Simulation summary

Task: estimate the r²SCAN result for PbGe₄ (R3m) (in the unit cell of SnGe₄).
Answer: average nearest-neighbour interatomic distance 2.494 Å and ⟨dNN⟩ (Pb site, 4-fold coordination) 2.633 Å